Simulation summary

r2SCAN+SOC run on BaZnSe2 (P42/m), (101) surface, 12.8 Å film (remark: doubtful: it includes the strain energy of another functional's geometry) finished: surface energy = 0.3 J/m²
HSE06 run on ScZr3Cu4(110) slab (P4/mmm, tetragonal), 4.5 Å slab (remark: doubtful: it includes the strain energy of another functional's geometry) finished: surface energy = 1.6 J/m²
PBEsol run on ordered Na0.8Li0.2I(100) slab (Immm, orthorhombic), 6.7 Å slab finished: surface energy = 0.2 J/m²
PET-OMat-S+D3(BJ) (machine-learned potential) run on ordered Hg0.4Zn0.6S(100) slab (Imm2, orthorhombic), 5.9 Å slab finished: surface energy = 0.5 J/m²
HSE06 run on Sc2Co3Al(10-10) slab (P63/mmc, hexagonal), 4.3 Å slab (remark: doubtful: it includes the strain energy of another functional's geometry) finished: surface energy = 0.9 J/m²
MS0 run on MgBeZnTe3 (P3m1), (11-20) surface, 8.5 Å film (remark: doubtful: it includes the strain energy of another functional's geometry) finished: surface energy = 0.3 J/m²
PBEsol run on Zr4TiZn(101) slab (P4/mmm, tetragonal), 12.0 Å slab finished: surface energy = 2.0 J/m²
HSE03+SOC run on Pt4CuSn(100) slab (C2/m, monoclinic), 8.8 Å slab (remark: doubtful: it includes the strain energy of another functional's geometry) finished: surface energy = 1.4 J/m²
PET-OMAD-S (machine-learned potential) run on Zr3Ti2TaN6(010) slab (C2/m, monoclinic), 14.0 Å slab finished: surface energy = 2.6 J/m²
PET-OMat-S (machine-learned potential) run on Zr5Fe4Co(110) slab (P4/mmm, tetragonal), 8.9 Å slab finished: surface energy = 1.7 J/m²
HSE06 run on Pt5Ni(10-10) slab (P-62m, hexagonal), 16.3 Å slab (remark: doubtful: it includes the strain energy of another functional's geometry) finished: surface energy = 1.7 J/m²
SevenNet-0 (machine-learned potential) run on Hf4InSn(101) slab (P4/mcc, tetragonal), 8.6 Å slab finished: surface energy = 1.2 J/m²